DFT results

Compound & Case & Method & Remark & BE(N 1s) relative to E_vac of the surface prior to adsorption (single-line experimental calibration) [eV] & N 1s binding energy shift relative to the substrate peak [eV] & N 1s BE shift from the substrate line (initial-state part only) [eV] & Final-state (screening) contribution to the N 1s binding energy shift from the substrate line [eV] \\
\hline
β-Si3N4(0001) surface with 6.0 NH2 and 6.0 NH groups per nm² & N atom (in F4H2NW; bonded to 2 H and W) of the adsorbed product of the step N-WF5* + NH3 → N-WF4(NH2)* + HF (earlier: WF6 binds at N-H and loses F as HF), surface coverage 0.67 nm⁻² & r2SCAN ΔSCF on r2SCAN+rVV10 geometries & its lab check passed, but had no case like this; the product may have lower forms & 402.07 & 1.65 & 1.08 & 0.57 \\